{"formula": "Ti7SiO16", "sg": "Pc", "xc": "r²SCAN", "magnetic moment [μB/atom]": 0.00}
{"formula": "Ag2BeSnS4", "sg": "I-42m", "xc": "r²SCAN", "magnetic moment [μB/atom]": 0.00}
{"formula": "Nd2NiMnO6 double perovskite", "xc": "r2SCAN+U", "remark": "4f moments left out", "magnetic moment [μB/atom]": 0.50}
{"formula": "SrGaO(BO3)", "sg": "Pnma", "xc": "HSE", "magnetic moment [μB/atom]": 0.00}
{"formula": "Mg4Te3Se", "sg": "P-4m2", "xc": "r2SCAN+rVV10", "magnetic moment [μB/atom]": 0.00}
{"formula": "Ba15YbHf16O48", "sg": "Cm", "xc": "r2SCAN0", "magnetic moment [μB/atom]": 0.00}
{"formula": "Pb7CdTi8O24", "sg": "Pm-3m", "xc": "HSE", "magnetic moment [μB/atom]": 0.00}
{"formula": "Y2CoSn6", "sg": "Cmmm", "xc": "r²SCAN", "magnetic moment [μB/atom]": 0.00}
{"formula": "BaNdCuTe3", "sg": "Cmcm", "xc": "r²SCAN", "remark": "4f moments left out", "magnetic moment [μB/atom]": 0.00}
{"formula": "Ag2HgSiSe4", "sg": "I-42m", "xc": "GGA-PBEsol", "magnetic moment [μB/atom]": 0.00}
{"formula": "InTa7O19", "sg": "P-6c2", "xc": "r²SCAN", "magnetic moment [μB/atom]": 0.00}
{"formula": "Fe4Ni3", "sg": "P-1", "xc": "r²SCAN", "magnetic moment [μB/atom]": 1.91}
{"formula": "indium sulfide", "sg": "I41md", "xc": "r2SCAN+rVV10", "magnetic moment [μB/atom]": 0.00}
{"formula": "ScSbS3", "sg": "R3m", "xc": "r2SCAN+rVV10", "magnetic moment [μB/atom]": 0.00}
{"formula": "Ca2Pt8Si", "sg": "Amm2", "xc": "r²SCAN", "magnetic moment [μB/atom]": 0.00}
{"formula": "Cs3CaCu4(SO4)8", "sg": "P1", "xc": "r2SCAN+U", "remark": "the magnetic order is undecided", "magnetic moment [μB/atom]": 0.06}